We ran transition-state theory on optB88-vdW//r2SCAN+rVV10 (no better than guessing on published processes) on the initial uptake of MoOCl4 with no inhibitor on bare Co(0001) versus amorphous SiO2 with 4.1 OH per nm² (precursor at 10 Pa) (remark: r2SCAN+rVV10 missed its lab check on sticking probabilities; first steps on ideal surfaces, not a film's selectivity; one patch of a glass that a learned potential made; the slab has a lower form; this approach missed its lab check on selectivity; uptake on Co(0001) may be too high) and found that its log10 of the uptake rate ratio of Co(0001) to SiO<sub>2</sub> at 250 °C is 1.1, its log10 of the uptake rate ratio of Co(0001) to SiO<sub>2</sub> at 400 °C is 1.9 and its log10 of the uptake rate ratio of Co(0001) to SiO<sub>2</sub> at 550 °C is 2.4.